Computed values

| crystal | symmetry | case | functional | conduction-band effective mass [m_e] |
|---|---|---|---|---|
| orthorhombic C3Si | Imm2 | +3% uniaxial strain parallel to [100] | GLLB-SC | 0.44 |